Relaxed structures from a DFT study of the gas-phase protolysis Mo(CH3O)Cl4 + CH3OH → Mo(CH3O)2Cl3 + HCl

They can include metastable forms and fragments. Learned potentials proposed many of the starting structures.

The reactants' complex (2 C, 4 Cl, 7 H, 1 Mo and 2 O atoms, doublet), relaxed in ωB97X-D3(BJ):
16
pbc="F F F"
Mo -0.027 -0.514 0.379
C 2.115 -2.258 -0.841
H 2.992 -1.918 -0.27
H 2.074 -1.753 -1.819
H 2.114 -3.35 -0.953
O 0.954 -1.884 -0.116
Cl 1.783 0.665 1.287
Cl -0.64 -1.127 2.498
Cl 0.374 0.531 -1.679
Cl -2.142 -1.046 -0.322
C -1.937 2.168 0.113
H -2.068 3.16 0.566
H -1.639 2.251 -0.942
H -2.862 1.589 0.199
O -0.926 1.457 0.856
H -0.165 2.029 1.042
